{"compound": "zinc-blende GaAs", "space_group": "F-43m", "method": "PBEsol0", "calculated band gap [eV]": 1.3, "experiment": "band gap = 1.42 eV (300 K, bulk)"}
{"compound": "GaTe", "system": "nanosheet, bilayer, one layer rotated by 180°, Te directly above Ga", "method": "PBE0@PBE", "electron affinity [eV]": 3.5}
{"compound": "NbS2", "system": "nanosheet, bilayer, 0° twist, S at the hollow site", "method": "r2SCAN", "density of states within about 0.2 eV of the Fermi level [states/eV per atom]": 0.843}
{"compound": "CoI2", "system": "nanosheet, bilayer, 180° twist, I on top of I", "method": "rev-vdW-DF2", "net magnetic moment [μB per atom]": 0.3}